{"formula": "polar orthorhombic (Pca21) ZrO₂", "case": "(011) layer strained biaxially by +3%, no domain walls, long axis as 1 and polarization direction as 3, fluorite taken as the nonpolar reference", "xc": "r²SCAN", "remark": "not checked against measurements", "second-order elastic constant C44 [GPa]": 78, "second-order elastic constant C55 [GPa]": 39, "second-order elastic constant C66 [GPa]": 90}
{"formula": "amorphous SiO2", "case": "reaction Si-O + H2O → Si-OH + H-O of one molecule with one Si-O bond, at one 1.63 Å bond picked as typical, with the attacked Si bonded to 4 O, and the leaving O to 2 Si at an angle of 142° to the bond", "xc": "PBE0-D3(BJ) on r2SCAN+rVV10 geometries", "remark": "a learned potential made the glass", "calculated band gap at Γ of the host cell before the molecule is added [eV]": 8.30, "calculated Γ-point band gap of the supercell in the pre-reaction complex [eV]": 7.79, "calculated E_g(Γ) at the transition state [eV]": 7.91, "calculated band gap E_g of the simulation cell (Γ point, product) [eV]": 8.16}
{"formula": "TiN(100) + 2.8 Cl/nm² (adsorbed on the bare surface)", "case": "reaction 1/2 Cl2(g) → Cl(surface), periodic surface cell, 0.71 nm² in area", "xc": "rev-vdW-DF2//r2SCAN+rVV10", "remark": "not checked against measurements", "ΔE_r averaged over coverage from 0 to this value [eV]": -2.41, "mean ΔE_rxn from 1.4 nm⁻² up to this coverage [eV]": -2.31}
{"formula": "gas-phase dissociation GaMe2(NEtMe)⁻ → GaMe(NEtMe) + CH3⁻", "xc": "ωB97M-V//ωB97X-D3(BJ)", "remark": "not checked against measurements; the ion is at best metastable", "dissociation energy at 0 K [eV]": 3.02}
{"formula": "CO/Ru(10-15)", "case": "slab area 1.35 × 10⁻¹⁴ cm² per cell", "xc": "RPBE//rev-vdW-DF2", "mean energy of adsorption per adsorbed species at 15.5 nm⁻² (more negative = stronger binding, zero = unbound) [eV]": -0.79}
{"formula": "indium zinc oxide (amorphous, 1 In per 1 Zn)", "case": "In atom (bonded to 5 O at 2.10 to 2.21 Å), defect-free, melt-quenched sample 3", "xc": "r²SCAN", "remark": "such values missed their lab check, which had only other elements; a learned potential made the glass", "¹¹⁵In nuclear quadrupole coupling constant (C_Q) [MHz]": -98, "asymmetry η_Q of the quadrupole coupling tensor": 0.66}
{"formula": "NaCl-type MgO", "case": "coherent (001) epilayer on NbN substrate, SG I4/mmm", "xc": "GGA-PBEsol", "remark": "not checked against measurements", "strain energy relative to the unstrained cell [meV per formula unit]": 54.3, "average in-plane normal stress (positive in tension) [GPa]": 10.4, "biaxial strain (positive = tensile) [%]": 4.06}
{"formula": "cubic In₂O₃", "case": "S replacing O (S_O), charge +3, spin 1/2, about C1 symmetry, nucleus: O with 4 In at 2.07 to 2.31 Å, 3.26 Å from the atom with the most spin", "xc": "HSE", "remark": "this charge is never the stable one", "a_iso(¹⁷O) [MHz]": -5.74, "¹⁷O axial hyperfine parameter b with A∥ = a + 2b [MHz]": -9.66, "¹⁷O quadrupole coupling constant [MHz]": -1.85, "asymmetry of the EFG tensor": 0.50, "atomic spin population (Voronoi partitioning) [electrons]": 0.056, "integrated s spin density inside the atomic PAW sphere [electrons]": 0.001}
{"formula": "the reaction HCHO* → CH2* + O* on Mo(111)", "xc": "harmonic transition-state theory on rev-vdW-DF2", "remark": "this method missed its lab check on barriers", "log₁₀ of the forward rate constant k_f (s⁻¹) at 200 °C": 7.4, "log₁₀ of the forward rate constant k_f (s⁻¹) at 300 °C": 8.4, "log₁₀ of the forward rate constant k_f (s⁻¹) at 400 °C": 9.1, "log10 k_b (s⁻¹ per site, unit coverages) at 300 °C": -1.0, "log10 of the reaction probability per gas-surface collision at 300 °C": 0.0}
{"formula": "bare monoclinic HfO2(-111)", "case": "ligand transfer O* + COF2 → O-COF* + F*, which hands F to a top Hf atom (originally bonded to 6 O), 1.31 nm² cell", "xc": "ωB97M-V//r2SCAN+rVV10", "remark": "not checked against measurements", "pre-reaction adsorption energy, negative for a bound state [eV]": -0.84, "reaction energy relative to the separated reactants [eV]": -3.14}
{"formula": "Mo/N-terminated β-Mo₂N(001) with adsorbed Mo(PF₃)₆", "xc": "rev-vdW-DF2", "change in zero-point energy upon adsorption [eV]": 0.01, "sum of net atomic Bader charges over the adsorbate [e]": -0.17, "work function change upon adsorption at one adsorbate per 1.62 nm² [eV]": -0.41, "highest harmonic wavenumber of the adsorbate [1/cm]": 903}
{"formula": "F on O's site in amorphous In-Ga-Zn oxide (In:Ga:Zn = 3:1:2)", "case": "at an O site originally bonded to Ga at 1.85 Å, Zn at 2.02 Å, Zn at 2.05 Å, In at 2.11 Å, Fermi level at the conduction band minimum, against ½F2 and ½O2", "xc": "r²SCAN", "remark": "a learned potential made the glass; not checked against measurements; one site in one model; in a larger cell the conduction band may take its electrons; the ion has left its site, so it's more like an interstitial near a neutral vacancy; includes a lasting rearrangement of the glass", "E_f (q = -1) [eV]": 0.75}
{"formula": "(100) HfF₄ surface", "case": "reaction Hf(hfac)2* + 2 F* → Hf vacancy + HfF2(hfac)2(g) at a top Hf atom (originally bonded to 6 F), periodic surface cell, 1.52 nm² in area", "xc": "rev-vdW-DF2//r2SCAN+rVV10", "remark": "not checked against measurements; a state may be metastable; crowded by its periodic images", "ΔE_des of the etch product [eV]": 2.69}
{"formula": "amorphous InGaZnO₄ (a-InGaZnO₄)", "case": "Ga atom (bonded to 4 O at 1.83 to 1.86 Å) (the higher in coupling of 2 such), defect-free, melt-quenched sample 8", "xc": "HSE06 on r2SCAN geometries", "remark": "such values missed their lab check; a learned potential made the glass", "NQCC C_Q for Ga-71 [MHz]": 15.2}
{"formula": "zinc-blende SiGe", "sg": "F-43m", "case": "B on Ge's site next to interstitial H, an ordered alloy, charge 0, C3v symmetry, local vibrational mode: the 4th highest of 6, a bend or wag of H across its bonds to B and Si, 2-fold degenerate", "xc": "r²SCAN", "KE(defect H)/KE(mode)": 0.80, "mode KE fraction on one Si at 2.08 Å from defect B (max. of 3 values)": 0.06, "2nd largest fractional contribution to the mode kinetic energy among the 3 Si neighbours 2.08 Å away from the B of the defect": 0.06, "fraction of the mode's kinetic energy on a Si atom 2.08 Å from the defect's B atom (3rd largest fraction among 3 such atoms)": 0.06}
{"formula": "polar orthorhombic (Pca21) Hf0.5Zr0.5O2 with Ga on 12.5% of the cation sites and compensating vacancies on 3.12% of the O sites", "case": "(111) film at +2% biaxial strain, one quasi-random Hf14Zr14Ga4O62 cell", "xc": "r2SCAN+rVV10", "remark": "not checked against measurements; the polar phase is strongly distorted", "unit-cell parameter a [angstrom]": 5.279, "b-axis length [angstrom]": 5.035, "unit-cell dimension along the c axis [angstrom]": 5.119}